We ran r2SCAN on intermetallic MgCuAu4Zn2 (space group R-3m, no. 166) and found that its mean Bader effective charge QB of Mg is 1.64 e, its mean Bader effective charge QB of Cu is 0.35 e, its mean Bader effective charge QB of Au is -0.78 e and its mean Bader effective charge QB of Zn is 0.57 e.

When intermetallic ScPt2Ga (space group Cmcm, no. 63) is calculated with r2SCAN, the mean Bader effective charge QB of Sc is 1.71 e, the mean Bader effective charge QB of Pt is -1.11 e and the mean Bader effective charge QB of Ga is 0.50 e.